Computed values

compound & system & theory & remark & result \\
\hline
amorphous SiO$_{2}$ with 4.1 Si-CH$_{3}$ groups/nm² & C atom (in a molecule with no bond to the surface; bonded to 2 C and 2 Co) of intact adsorbed dicobalt hexacarbonyl tert-butylacetylene, at a coverage of 0.69/nm² & r²SCAN ΔSCF on r²SCAN+rVV10 geometries & not checked against measurements; one small patch, and a learned potential made the glass & core-level C 1s binding-energy shift (relative to C bonded to 2 C and 2 Co in gaseous CCTBA) -0.95 eV; initial-state part of the C 1s shift (relative to C bonded to 2 C and 2 Co in gaseous CCTBA) -0.41 eV; final-state (screening) part of the C 1s shift (relative to C bonded to 2 C and 2 Co in gaseous CCTBA) -0.54 eV \\
clean Ru(0001) surface & C atom (bonded to H and 2 N, and to Ru of the surface; one of 2 alike) of intact adsorbed 1,2,4-triazole, at a coverage of 0.99/nm² & RPBE ΔSCF on r²SCAN+rVV10 geometries & not checked against measurements & core-level C 1s binding-energy shift (relative to C bonded to H and 2 N in gaseous triazole, 1.32 and 1.36 Å from its heavy neighbours, after adding the adsorbate-free surface's work function) -1.40 eV \\